| Crystal | Space group | Functional | Remark | Frequency of the lowest Γ-point optical mode (negative values denote imaginary frequencies) [1/cm] |
|---|---|---|---|---|
| HgCoS₂ | #166 | MACE-MPA-0 (machine-learned potential) | doubtful: it relaxed to a cell whose proportions differ from the given one's by over 8% | 19.26 |